r²SCAN + one-dimensional multiphonon theory with HSE06 coupling gives a W atom occupying a Si lattice site in 3C-SiC (space group #216) (net spin moment: 1 μB for charge +1, 2 μB for charge 0) (remark: from an extrapolated curve; other routes probably dominate; such values missed their lab check badly, and real capture can be far faster) an electron capture cross section by direct multiphonon emission at 300 K for the defect in charge state +1 of 3.5e-19 cm².
HSE06 + one-dimensional multiphonon theory predicts that Li on Ga's site next to Zn on Ga's site in wurtzite GaN (space group P63mc) (net spin 1 μB at charge -2 and 0 μB at charge -3) (remark: the pair isn't bound at some charges; from an extrapolated curve; other routes probably dominate; such values missed their lab check badly, and real capture can be far faster) has a hole trapping cross-section at 300 K, direct multiphonon mechanism, trap charge -3 before capture of 1.1e-19 cm², a hole trapping cross-section at 150 K, direct multiphonon mechanism, trap charge -3 before capture of 5.1e-20 cm², a hole trapping cross-section at 450 K, direct multiphonon mechanism, trap charge -3 before capture of 4.5e-19 cm², a hole capture coefficient C_p at 300 K by direct multiphonon capture, initial charge state -3 of 1.1e-12 cm³/s and an E_a(σ_p) near 300 K, q = -3 before capture of 0.07 eV.
DD-r²SCAN + one-dimensional multiphonon theory with HSE06 coupling predicts that a Nb atom occupying a Zr lattice site in monoclinic ZrO2 (space group #14) (net spin moment: 0 μB for charge +1, 1 μB for charge 0) (remark: from an extrapolated curve; such values missed their lab check badly, and real capture can be far faster) has an electron capture cross section by direct multiphonon emission at 300 K for the defect in charge state +1 of 2.4e-15 cm².
HSE06 + one-dimensional multiphonon theory gives a defect pair of an Al atom occupying a Si lattice site and a Si-on-N antisite defect in β-Si3N4 (N site with 3 Si ligands, mean bond length 1.73 Å, net spin moment 1 μB when the charge is +1 and 0 μB when it is 0) (remark: one charge is never the lowest (negative U); the pair isn't bound at some charges; such values missed their lab check badly, and real capture can be far faster) a hole trapping cross-section at 300 K, direct multiphonon mechanism, trap charge 0 before capture of 1.2e-18 cm², a hole trapping cross-section at 150 K, direct multiphonon mechanism, trap charge 0 before capture of 1.2e-18 cm², a hole trapping cross-section at 450 K, direct multiphonon mechanism, trap charge 0 before capture of 1.5e-18 cm², a hole capture coefficient C_p at 300 K by direct multiphonon capture, initial charge state 0 of 1.4e-11 cm³/s and an E_a(σ_p) near 300 K, q = 0 before capture of 0.01 eV.
HISS + one-dimensional multiphonon theory with HSE06 coupling gives Si on Al's site next to a vacancy of N in wurtzite AlN (space group P63mc) (net spin 1 μB at charge +3 and 0 μB at charge +2, in a metastable form at charge +3) (remark: one charge is never the lowest (negative U); the pair isn't bound at some charges; the repulsion is overstated; such values missed their lab check badly, and real capture can be far faster) a hole trapping cross-section at 300 K, direct multiphonon mechanism, trap charge +2 before capture of 5.4e-22 cm².
r²SCAN + one-dimensional multiphonon theory with HSE06 coupling gives a defect pair of a S atom occupying an O lattice site and a Ga vacancy in beta-Ga2O3 (space group #12) (Ga site with 4 O at avg. 1.84 Å and O site with 4 Ga at avg. 2.01 Å, spin moment 1 μB for charge +2 and 0 μB for charge +1, metastable state at charges +2 and +1) (remark: it has rearranged away from the named sites; one charge is never the lowest (negative U); the same atoms are lower as another defect; other routes probably dominate; such values missed their lab check badly, and real capture can be far faster) an electron capture cross section by direct multiphonon emission at 300 K for the defect in charge state +2 of 1.9e-15 cm².